DFT results

| crystal | space group | system | functional | remark | result |
|---|---|---|---|---|---|
| ordered NiIn<sub>1.25</sub>Ga<sub>0.75</sub> | P-43m, #215 | using the Pt<sub>4</sub>In<sub>5</sub>Ga<sub>3</sub> cell parameters | AM05 | doubtful | density of states within about 0.4 eV of the Fermi level 0.492 states/eV per atom |
| Ta<sub>6</sub>CAsN<sub>4</sub> | Pm, #6 | +2% axial strain in the [100] direction | GGA-PBE | - | density of states within about 0.4 eV of the Fermi level 0.210 states/eV per atom; energy relative to the unstrained cell 3.896 meV/atom; uniaxial stress, positive in tension 4.828 GPa |
| Ru<sub>7</sub>Si<sub>4</sub> | P-6m2, #187 | using the Ni<sub>7</sub>Si<sub>4</sub> cell parameters | WC | - | density of states within about 0.4 eV of the Fermi level 0.852 states/eV per atom |
| Sb | Im-3m, #229 | - | DFT-LDA | doubtful | density of states within about 0.4 eV of the Fermi level 0.603 states/eV per atom |
| NbTa<sub>5</sub>C<sub>6</sub> | Pmmm, #47 | +3% equibiaxial strain in (001) | GGA-PBE | - | density of states within about 0.4 eV of the Fermi level 0.346 states/eV per atom; energy relative to the unstrained cell 40.19 meV/atom; mean in-plane stress, positive in tension 18.03 GPa |
| ReMoW<sub>2</sub>Te<sub>8</sub> | Pmm2, #25 | - | DFT-LDA | - | density of states within about 0.4 eV of the Fermi level 0.232 states/eV per atom |
| TiNiCu2Al8 | P422 | +2.4% biaxial strain in the (110) plane | WC | - | density of states within about 0.4 eV of the Fermi level 0.453 states/eV per atom |
| ordered Zr<sub>0.5</sub>Ti<sub>0.5</sub>Cu | Cm, #8 | +1% strain along the [001] axis, no transverse cell relaxation | GGA-PBEsol | - | density of states within about 0.4 eV of the Fermi level 1.107 states/eV per atom; spin polarisation near the Fermi level 0.21 %; largest spin moment on one atom 0.213 μB; energy relative to the unstrained cell 0.707 meV/atom; uniaxial stress, positive in tension 1.724 GPa |